r2SCAN+rVV10 gives a surface Ru atom (bonded to 6 Al and 4 Ru, and to W of the adsorbate; 0.4 Å below the adsorbate-free surface's top heavy atom) beside intact adsorbed WF6 on clean (110)-oriented RuAl surface (coverage 1.00 per nm²) (remark: partly dissociated, with a bond stretched by over 18%; at best metastable, as a reacted form is lower) a smallest bond length d(Ru–Al) of 2.43 Å, a length of the longest ruthenium–aluminum bond of 2.74 Å, a Ru-Ru bond length (min) of 2.65 Å, a longest Ru–Ru bond length of 3.03 Å and a bond length between surface Ru and adsorbate W of 2.33 Å.